Calculated properties

At the AM05 level, AuCd5Pd2 (Cmmm, #65) shows a N(E) within ~0.2 eV of EF of 0.330 states/eV per atom.

According to optB88-vdW, TiAg2Au (I4/mmm) has a N(E) within ~0.2 eV of EF of 0.847 states/eV per atom, a mean magnitude of the group velocity on the Fermi surface of 2.619 10⁵ m/s, a spin polarisation in the vicinity of the Fermi level of 9.03 % and a largest atomic spin magnetic moment of 0.395 μB.

According to OFR2, Co2C (Pnnm, #58) (+2.4% uniaxial strain along [100], other dimensions held) has a N(E) within ~0.2 eV of EF of 1.025 states/eV per atom, a total energy per atom referenced to zero strain of 5.531 meV atom⁻¹ and a uniaxial stress σ (positive in tension) of 8.415 GPa.

At the LAK level, CoV3 (Pm-3n, #223) (remark: doubtful: the average over energy may be far from the value at the Fermi level itself, and can even change the other way) shows a N(E) within ~0.2 eV of EF of 0.654 states/eV per atom.

According to DFT-PBEsol, MgAgEu2 (Amm2, #38) (remark: doubtful) has a N(E) within ~0.2 eV of EF of 1.328 states/eV per atom.

According to DFT-PBEsol, RbAs (Cmcm, #63) has a N(E) within ~0.2 eV of EF of 0.372 states/eV per atom.

According to DFT-r2SCAN, LiCu (Pm-3m, #221) has a N(E) within ~0.2 eV of EF of 0.288 states/eV per atom.

At the DFT-PBEsol level, ordered Ba0.5Sr0.5Mg2 (Imm2, #44) shows a N(E) within ~0.2 eV of EF of 0.903 states/eV per atom, a Hill shear modulus of 9.57 GPa, a Young's modulus (Voigt–Reuss–Hill average) of 25.16 GPa, an intraband plasma frequency ωp (isotropic average) of 3.238 eV, a (ρλ)_avg over directions of 21.50 10⁻¹⁶ Ω m² and a polycrystalline Poisson's ratio ν (Hill average) of 0.315.

At the DFT-r2SCAN level, ordered Si0.5Sn0.5 (P3m1, #156) (-1.2% biaxial strain in the (10-10) plane) shows a N(E) within ~0.2 eV of EF of 0.144 states/eV per atom, a total energy per atom referenced to zero strain of 2.721 meV atom⁻¹ and an average in-plane stress (tensile positive) of -1.398 GPa.

According to DFT-r2SCAN, Cu2LaBaGe2 (P4mm, #99) has a N(E) within ~0.2 eV of EF of 0.419 states/eV per atom, an intraband plasma frequency ωp (isotropic average) of 2.740 eV, an intraband plasma energy for polarisation parallel to the basal plane of 3.309 eV, an unscreened plasma frequency along c of 0.789 eV, a (ρλ)_avg over directions of 29.29 10⁻¹⁶ Ω m² and a basal-plane resistivity scaling figure of merit (ρ0λ) of 20.16 10⁻¹⁶ Ω m².

At the r2SCAN-L level, Ag3Zr (P63/mmc, #194) shows a N(E) within ~0.2 eV of EF of 0.858 states/eV per atom.

At the DFT-PBEsol level, AgAuCa2 (Fm-3m, #225) shows a N(E) within ~0.2 eV of EF of 0.690 states/eV per atom, a mean magnitude of the group velocity on the Fermi surface of 6.413 10⁵ m/s, an intraband plasma frequency ωp (isotropic average) of 6.282 eV and a (ρλ)_avg over directions of 9.337 10⁻¹⁶ Ω m².

According to DFT-HSE06, Al3Ni2 (Immm) (+2% biaxial strain in the (100) plane) (remark: doubtful: it relaxed to a cell whose proportions differ from the given one's by over 8%) has a N(E) within ~0.2 eV of EF of 0.306 states/eV per atom, a total energy per atom referenced to zero strain of 3.935 meV atom⁻¹ and an average in-plane stress (tensile positive) of 2.512 GPa.

According to DFT (LDA), AuPdTi2 (Fm-3m, #225) (on the lattice of Sc2PdAu) has a N(E) within ~0.2 eV of EF of 1.925 states/eV per atom, a mean magnitude of the group velocity on the Fermi surface of 2.312 10⁵ m/s and a largest atomic spin magnetic moment of 0.000 μB.

At the MS2 level, In3Ir2Sc3 (P-62m, #189) shows a N(E) within ~0.2 eV of EF of 0.607 states/eV per atom.

According to DFT-PBEsol, Zn4Sc3Y (P4/mmm, #123) has a N(E) within ~0.2 eV of EF of 1.020 states/eV per atom, a Hill shear modulus of 42.79 GPa, a Young's modulus (Voigt–Reuss–Hill average) of 108.7 GPa, an elastic modulus C11 of 150.1 GPa, an elastic modulus C12 of 22.00 GPa and an elastic modulus C13 of 62.63 GPa.

At the DFT-PBEsol level, FeCr3Mo2 (R-3m, #166) (-1.5% uniaxial strain along [11-20]) shows a N(E) within ~0.2 eV of EF of 1.426 states/eV per atom, a total energy per atom referenced to zero strain of 2.402 meV atom⁻¹ and a uniaxial stress σ (positive in tension) of -4.399 GPa.

At the DFT-r2SCAN level, WC-type TaC (P-6m2) (+1.12% shear strain between [11-20] and [1-100]) shows a N(E) within ~0.2 eV of EF of 0.794 states/eV per atom, a mean magnitude of the group velocity on the Fermi surface of 3.780 10⁵ m/s, a total energy per atom referenced to zero strain of 0.836 meV atom⁻¹ and a shear stress component of 2.060 GPa.

At the MS0 level, LaLuC2 (R-3m, #166) shows a N(E) within ~0.2 eV of EF of 1.164 states/eV per atom.

According to r2SCAN+D3(BJ), osbornite (TiN) has a N(E) within ~0.2 eV of EF of 0.398 states/eV per atom, a mean magnitude of the group velocity on the Fermi surface of 7.420 10⁵ m/s, an intraband plasma frequency ωp (isotropic average) of 7.963 eV and a (ρλ)_avg over directions of 5.934 10⁻¹⁶ Ω m². Experimentally, it has a plasma energy of 7 eV.

According to DFT-r2SCAN, Nb2TaHfC4 (Cmmm, #65) has a N(E) within ~0.2 eV of EF of 0.323 states/eV per atom.

At the DFT-r2SCAN level, TiRu5 (P-62m) shows a N(E) within ~0.2 eV of EF of 1.204 states/eV per atom, an intraband plasma frequency ωp (isotropic average) of 4.696 eV, an intraband plasma energy for polarisation parallel to the basal plane of 4.508 eV, an unscreened plasma frequency along c of 5.051 eV, a (ρλ)_avg over directions of 7.370 10⁻¹⁶ Ω m² and a basal-plane resistivity scaling figure of merit (ρ0λ) of 8.131 10⁻¹⁶ Ω m².

According to LDA (VWN), Zr3SeTe5 (P3m1, #156) has a N(E) within ~0.2 eV of EF of 0.301 states/eV per atom.

According to DFT-HSE06, Mn2Ge (P63/mmc, #194) has a N(E) within ~0.2 eV of EF of 0.613 states/eV per atom, a spin polarisation in the vicinity of the Fermi level of -52.80 % and a largest atomic spin magnetic moment of 4.261 μB.